CoNiCuGe in F-43m; r2SCAN; intensity reflection coefficient at 450 nm 41 %; intensity reflection coefficient at 550 nm 54 %; intensity reflection coefficient at 633 nm 55 %; intensity reflection coefficient at 650 nm 57 %
W5Al in Cmmm; r2SCAN; intensity reflection coefficient at 450 nm 58 %; intensity reflection coefficient at 550 nm 58 %; intensity reflection coefficient at 633 nm 59 %; intensity reflection coefficient at 650 nm 59 %
MgTiPtZn in F-43m; r2SCAN; intensity reflection coefficient at 450 nm 53 %; intensity reflection coefficient at 550 nm 48 %; intensity reflection coefficient at 633 nm 56 %; intensity reflection coefficient at 650 nm 58 %
Ta4NbW4 in I4/mmm; r2SCAN; intensity reflection coefficient at 450 nm 51 %; intensity reflection coefficient at 550 nm 53 %; intensity reflection coefficient at 633 nm 55 %; intensity reflection coefficient at 650 nm 55 %
CaLa2Te3 in P-3m1; r2SCAN+rVV10; intensity reflection coefficient at 450 nm 17 %; intensity reflection coefficient at 550 nm 15 %; intensity reflection coefficient at 633 nm 19 %; intensity reflection coefficient at 650 nm 19 %
Sr2FeZrO6 in Fm-3m; r2SCAN+U; intensity reflection coefficient at 450 nm 12 %; intensity reflection coefficient at 550 nm 6 %; intensity reflection coefficient at 633 nm 7 %; intensity reflection coefficient at 650 nm 7 %
Au4Ga2Sn5 in C2/m; r2SCAN; intensity reflection coefficient at 450 nm 78 %; intensity reflection coefficient at 550 nm 80 %; intensity reflection coefficient at 633 nm 81 %; intensity reflection coefficient at 650 nm 82 %
Gd2In in P6_3/mmc; r2SCAN; intensity reflection coefficient at 450 nm 44 %; intensity reflection coefficient at 550 nm 43 %; intensity reflection coefficient at 633 nm 51 %; intensity reflection coefficient at 650 nm 51 %